Crystal & Space group & Case & Theory & Remark & Result \\
\hline
AlN(0001), with NH2 on three in four of the top Al atoms and NH3 on the rest & - & reaction N-H* + HfCpCl3 → N-Hf(C5H5)Cl2* + HCl (HfCpCl3 = trichloro(cyclopentadienyl)hafnium), 1.00 nm² cell & optB88-vdW//r2SCAN+rVV10 & r2SCAN+rVV10 missed its lab check on barriers; the polar slab has an unscreened field & activation barrier (from the adsorbed state) 1.09 eV; transition-state energy (relative to the separated reactants) 0.33 eV \\
amorphous SiO2 with 4.1 OH per nm² & - & reaction Ru(chd)(CO)3 → Ru(chd)(CO)2* + CO (Ru(chd)(CO)3 = tricarbonyl(1,3-cyclohexadiene)ruthenium) at a full inhibitor layer of butylphosphonic acid (bound by BuPO3H2 + OH* → PC4H10O3* + H2O; 3.4 per nm²), 1.45 nm² cell, gas at 10 Pa & transition-state theory on HSE06-D3(BJ)//r2SCAN+rVV10 & not checked against measurements; from a constrained structure, not a true saddle; one patch of a glass that a learned potential made; the final products' energy is unknown; the slab has a lower form; with estimated vibrations & log10 of the net rate per site in s⁻¹, ignoring competing reactions (150 °C) -45.3; log10 of the net rate per site in s⁻¹, ignoring competing reactions (250 °C) -36.7; log10 of the net rate per site in s⁻¹, ignoring competing reactions (350 °C) -30.8 \\
excess oxygen atom in a-Ti$_{35}$Si$_{22}$N$_{43}$ & - & in one cell, at the highest saddle of the easiest endless path, with nearby atoms Si 1.70, Ti 1.98, Ti 2.09 Å away, without zero-point energy & RPBE on rescaled r2SCAN geometries & not checked against measurements; for H in metallic glasses such barriers are mostly above the measured ones; a learned potential made the glass & activation energy of permeation (per atom, from triplet O2 gas) -1.87 eV \\
hydroxylated (-111) surface of monoclinic HfO$_{2}$ with 2.3 terminal and 2.3 bridging OH groups per nm² & - & surface Hf atom (bonded to 6 O, and to S of the adsorbate; 1.8 Å below the adsorbate-free surface's top heavy atom) beside intact adsorbed PhSH, adsorbate coverage of 0.76 per nm² & PBEsol ΔSCF on r2SCAN+rVV10 geometries & its lab check passed, but had no case like this; less sure for a transition metal in a compound & core-level Hf 4f7/2 binding-energy shift (relative to the substrate's own line) 0.04 eV \\
monoclinic (P21/c) Hf0.5Zr0.5O2 with Y on 3.12% of the cation sites, Ga on 3.12% of the cation sites and compensating vacancies on 1.56% of the O sites & - & stress-free, one quasi-random Hf15Zr15YGaO63 cell & LDA & not checked against measurements & mean optical permittivity 5.07 \\
the gas-phase dissociation ZrF4(thf) → ZrF4 + THF & - & thf: tetrahydrofuran & PBE0-D3(BJ)//ωB97X-D3(BJ) & not checked against measurements & bond dissociation energy at 0 K 0.91 eV \\
vacancy–substitutional complex V_S–Co_Mo in a freestanding 2H-MoS$_{2}$ sheet & - & - & r2SCAN+rVV10 & a lower bound, as the guest's own compounds aren't counted; not checked against measurements & formation energy when neutral (Mo-rich, with Co from hcp Co) 3.86 eV; formation energy when neutral (S-rich, with Co from hcp Co) 2.47 eV \\
β-silicon nitride & - & substitutional carbon on the silicon site ($\mathrm{C_{Si}}$), charge +1, spin 1/2, about Cs symmetry, nucleus: Si with 4 N at 1.72 to 1.73 Å, 1.72 Å from the atom with the most spin & r2SCAN on HSE06 geometries & - & net spin on the atom (in its Voronoi cell) 0.007 electrons \\
Sc-substituted GaN in the zinc blende structure, with a Sc cation site fraction of 58.3% & - & fully relaxed, single Sc$_{28}$Ga$_{20}$N$_{48}$ SQS & PBEsol & - & lattice constant a 4.701 Å \\
O-adsorbed Rh(100) (θ = 13.9 O/nm², initially adsorbate-free surface) & - & reaction O(g) → O(surface), in-plane supercell area: 1.15 nm2 & r2SCAN+rVV10 & this method missed its lab check; a rebuilt layer, which a real surface needn't reach; its electronic state is in doubt & mean reaction energy (from zero up to this coverage) -4.62 eV \\
gas-phase dissociation AlCl2(NEtMe) → AlCl(NEtMe) + Cl & - & - & PBE0-D3(BJ)//ωB97X-D3(BJ) & not checked against measurements & bond dissociation energy at 0 K 4.96 eV \\
gas-phase reaction GaMeCl2 → GaMeCl + Cl & - & - & ωB97M(2)//PBE0-D3(BJ) & not checked against measurements & bond dissociation enthalpy at 298 K 428.3 kJ/mol \\
the aqueous reaction HF + GaCl2(AsH2)(H2O) → AsH3 + GaFCl2(H2O) & - & undissociated molecules at 1 mol/L in pure water, no explicit solvent & PBE0-D3(BJ)/SMD//B3LYP-D4 & checked against only a few measurements; the continuum hydrates HF too weakly & Gibbs energy of reaction at 25 °C -19.8 kJ/mol \\
In-Ga-Zn oxide (amorphous, 1:3:6 metal atomic ratio) & - & O atom (bonded to 1 Ga and 2 Zn; to 1 Ga and 3 Zn without the defect; 2.85 Å from the defect) at interstitial H (charge +1; as a hydroxyl; nearest metals Ga at 2.4 Å, Zn at 2.6 Å, Zn at 2.7 Å, Zn at 2.8 Å and Ga at 3.2 Å) & r²SCAN & such values missed their lab check; a learned potential made the glass & quadrupole coupling C_Q of ¹⁷O 4.78 MHz; field-gradient asymmetry η 0.57 \\
N(CH$_{3}$)$_{2}$ adlayer on Al-terminated Al$_{3}$Ta(110) & - & periodic surface cell of 1.4 square nanometres & RPBE//rev-vdW-DF2 & not checked against measurements & mean formation energy per adsorbate (5.7 per nm², against CH4(g), NH3(g) and H2(g)) 2.68 eV \\
gaseous SiCl2(NCMe) & - & name: (acetonitrile)dichlorosilicon & B2GP-PLYP-D3(BJ)//ωB97X-D3(BJ) & not checked against measurements & vertical ionization energy 8.21 eV; adiabatic ionization energy 7.32 eV; adiabatic electron affinity (the anion is in loosely held pieces) 1.23 eV; anion vertical detachment energy (the anion is in loosely held pieces) 1.89 eV \\
antipolar o-Hf$_{0.5}$Zr$_{0.5}$O$_{2}$ (Pbca) with 18.8% Sm cation substitution compensated by 4.69% vacancies on the O sublattice & - & fully relaxed, single Hf$_{13}$Zr$_{13}$Sm$_{6}$O$_{61}$ SQS & LDA & not checked against measurements; the antipolar phase is strongly distorted; 4f levels left out & calculated band gap (counting any defect levels) 3.8 eV \\
a-InGaZnO$_{4}$ model prepared by cooling at 3 K/ps & - & Zn atom (bonded to 4 O and 1 H; to 4 O without the defect; 2.00 Å from the defect) at an O vacancy holding one H (charge +1; as H on metal; the missing O was bonded to 1 Ga and 2 Zn; nearest metals Ga at 1.5 Å, Zn at 2.0 Å, Zn at 2.6 Å, Ga at 2.9 Å and Ga at 2.9 Å) & r²SCAN & not checked against measurements; a learned potential made the glass; includes a lasting rearrangement of the glass; without the cell's charged background, about 0.2 eV higher per unit of positive charge; with the core hole its sign may differ & initial-state Zn 1s binding-energy shift (relative to its element's mean in the defect-free film) 0.42 eV; initial-state Zn 1s binding-energy shift (relative to the same atom without the defect) 0.18 eV \\
SiOₓ glass (x = 1.75, simulated as Si$_{40}$O$_{70}$) & - & reaction Si-Si + HF → Si-F + H-Si of one molecule with one Si-Si bond, reaction at one typical bond 2.38 Å long, with 3 O and 1 Si around the attacked silicon and 3 O and 1 Si around the outgoing one, whose remaining bonds lie 109°, 110° and 117° from the reacting bond & r2SCAN+rVV10 & not checked against measurements; the glass is a bond-switching model & energy of the molecule beside the bond before it reacts (relative to the free gas and the empty glass) -0.38 eV \\
reaction H$_{2}$SO$_{4}$(g) + e⁻ → HOSO$_{3}$⁺(g) + H(g) + 2e⁻ & - & parent molecule: sulfuric acid & ωB97M-V//ωB97X-D3(BJ) & not checked against measurements & thermochemical threshold energy at 0 K 16.45 eV \\
the Σ37 (610)[001] symmetric tilt grain boundary in CsCl-type IrAl & - & - & PBEsol+SOC + Landauer transport & the same calculation in r2SCAN missed its lab check on pure metals' clean boundaries & specific resistance 4.70 fΩ m²; mean electron reflection probability 60.1 %; Landauer conductance per area 0.1277 ×10¹⁵ S/m² \\
TiSi$_{2}$ (titanium disilicide) & #70 & C54 phase, b < a < c, uniaxial tension along [001], all other stress components relaxed & r²SCAN & past the first instability in r2SCAN & transverse strain (perpendicular to the load and to [100], at 25% tensile strain) -3.5 % \\
In-Ga-Zn oxide (amorphous, 10:1:1 metal atomic ratio) & - & O atom (bonded to 4 In; 3.57 Å from the defect) at an O vacancy holding one H (charge +1; as H on metal; the missing O was bonded to 3 In; nearest metals In at 2.1 Å, In at 2.3 Å, In at 2.4 Å, In at 2.9 Å and Zn at 3.2 Å) & HSE06 on r2SCAN geometries & such values missed their lab check; a learned potential made the glass & quadrupole coupling C_Q of ¹⁷O 1.51 MHz \\
single Mo adatom on a WS$_{2}$ monolayer & - & - & PBEsol & the same calculation in r2SCAN+rVV10 missed its lab check on metal adatoms; functionals disagree on its spin & adsorption energy from the free atom (negative if bound) -1.509 eV \\
amorphous Al2O3 with 7.2 OH per nm² & - & reaction [C4H9O3P]H* + MoOCl4 → [C4H9O3P]MoOCl3* + HCl at a full inhibitor layer of butylphosphonic acid (bound by BuPO3H2 + OH* → PC4H10O3* + H2O; 5.4 per nm²), less one molecule per cell,, 1.11 nm² cell, gas at 10 Pa & transition-state theory on rev-vdW-DF2//r2SCAN+rVV10 & not checked against measurements; a chelated product may be lower; one patch of a glass that a learned potential made; the reference layer relaxed to a lower form; the slab has a lower form; with estimated vibrations & log10 of the reverse rate constant in s⁻¹ (400 °C) 6.9 \\
gas-phase dissociative electron attachment e⁻ + Ge(OH)(hfac) → Ge(OH)⁻ + hfac & - & hfac: hexafluoroacetylacetonato & PBE0-D3(BJ)//ωB97X-D3(BJ) & not checked against measurements & thermochemical threshold energy at 0 K 3.50 eV \\
perovskite SrTiO3 with 4 Hf for Ti in 8 formula units & - & one quasi-random cell, stress-free, space group Cc, pseudocubic axes a ≤ b ≤ c & LDA & not checked against measurements; its symmetry isn't settled; omits the quantum motion that keeps real SrTiO3 non-polar; includes local shifts around the defects & mean polar displacement of Ti along a 0.034 Å; mean polar displacement of Ti along b 0.066 Å; mean polar displacement of Ti along c 0.066 Å \\
reaction MoCp2Cl* → MoCp2* + Cl* on Mo(110) & - & - & harmonic transition-state theory on r2SCAN+rVV10//rev-vdW-DF2 & the same calculation in rev-vdW-DF2 missed its lab check on barriers; the barrier may be far too high, as the path may not begin at the reactant's lowest pose & log10 of the forward rate constant in s⁻¹ (200 °C) 5.6; log10 of the forward rate constant in s⁻¹ (300 °C) 7.0; log10 of the forward rate constant in s⁻¹ (400 °C) 8.1; log10 of the backward rate constant in s⁻¹ (300 °C, per site at unit coverages) 4.3 \\
Pb$_{2}$ZrTiO$_{6}$ (PZT 50/50) & #160 & interstitial silicon ($\mathrm{Si_{i}}$) & DD-RSH-CAM & this charge state isn't settled & distance from the Si atom to its nearest neighbour, O (charge +4) 1.68 Å; distance from the Si atom to its nearest neighbour, O (charge +2) 1.63 Å; distance from the Si atom to its nearest neighbour, O (charge 0) 1.66 Å \\
tetragonal (P42/nmc) HfO2 with Sn on 6.25% of the cation sites & - & clamped to the polar phase's (111) plane at 0% biaxial strain, in its own lowest orientation, one quasi-random Hf30Sn2O64 cell & r²SCAN & not checked against measurements; the tetragonal cell is distorted, and is tetragonal only on average & shortest edge of the pseudocubic cell 5.070 Å; middle edge of the pseudocubic cell 5.077 Å; longest edge of the pseudocubic cell 5.235 Å \\
a shorted capacitor of tetragonal (P42/nmc) ZrO2 (100) between Si-ended CoSi2(001) electrodes & - & 8 cation planes thick, clamped to the polar phase's lattice, pseudocubic indices, fourfold axis in the plane along the polar phase's long axis, fluorite-type CoSi2 strained to fit the film, abrupt single-domain model & PBEsol with a finer k-mesh on r2SCAN+rVV10 geometries & not checked against measurements; the film's middle turned polar & energy relative to the same capacitor with a polar film 2 meV per formula unit \\
gas-phase reaction SiPhF3 → SiF3 + Ph & - & - & a collision-limit estimate on PBE0-D3(BJ) & not checked against measurements & log10 of an upper bound on the high-pressure rate constant in s⁻¹ (200 °C) -29.8; log10 of an upper bound on the high-pressure rate constant in s⁻¹ (300 °C) -21.3; log10 of an upper bound on the high-pressure rate constant in s⁻¹ (400 °C) -15.3 \\